Formula; Space group; Theory; ⟨V_Bader⟩(V) [Å^3]; ⟨V_Bader⟩(Pd) [Å^3]; ⟨V_Bader⟩(Pt) [Å^3]
V2PdPt3; Cmmm; r²SCAN; 9.7; 14.8; 17.9